Calculated properties

Compound & Symmetry & System & Functional & Remark & Result \\
\hline
Br2 S2 Zr1 & - & neutral Va_S defect (site 2 of 2) in a sheet, supercell size: 30 atoms & r2SCAN+D3(BJ)-ATM & doubtful & electron affinity χ 4.52 eV \\
HfAuZn4 & P6/mmm & (11-20) surface, 6.4 Å film & HSE06 hybrid DFT & - & work function Φ 4.47 eV \\
Cr1 Ni5 Rh2 & No. 55 & neutral Rh_Ni defect (site 1 of 3), supercell size: 32 atoms & HSEsol & - & DOS near EF (about ±0.4 eV) 0.803 states/eV per atom \\
Ga6 Ni5 & No. 71 & - & DFT (PBEsol) & - & bulk modulus B 158 GPa \\
tetragonal PbTiO3 & - & C_O defect (1-fold site), 1 out of 18 & OFR2 & - & M_tot per cell 2 Bohr magnetons; largest local magnetic moment (spin contribution) 0.695 Bohr magnetons \\
Bi1 Sc1 Zr2 & No. 63 & (001)-oriented surface, 8.5-Å-thick slab & HSE06 hybrid DFT & - & calculated band-gap energy 0.00 eV \\
Co5 Ta3 & No. 65 & - & HISS & - & calculated band-gap energy 0.00 eV \\
La2Pd6BSn & C2/m & neutral Pd vacancy, 30-atom cell, from the pure elements & HSE06 hybrid DFT & doubtful: it includes the strain energy of another functional's geometry & defect formation energy 1.83 eV \\
Cl4 F1 Ti1 Tl2 & No. 123 & neutral Va_Cl defect, 32-atom supercell, elemental reference states & HSE06 hybrid DFT & doubtful: it includes the strain energy of another functional's geometry & defect formation energy 3.37 eV \\
Au1 Cu1 Hf1 In1 & No. 216 & (110)-oriented surface, 6.9-Å-thick slab & r2SCAN meta-GGA & - & work function Φ 4.56 eV \\
Cs2AgFeCl6 & Fm-3m & (110) surface, 14.3 Å film & r2SCAN+rVV10 & not the ground state & largest local magnetic moment (spin contribution) 4.027 Bohr magnetons \\
Co1 Sn1 Zn1 & No. 40 & (010)-oriented surface, 8.1-Å-thick slab & HSE06 hybrid DFT & - & DOS near EF (about ±0.2 eV) 0.304 states/eV per atom; electron spin polarization in an energy window around EF -3.05 %; largest local magnetic moment (spin contribution) 1.873 Bohr magnetons \\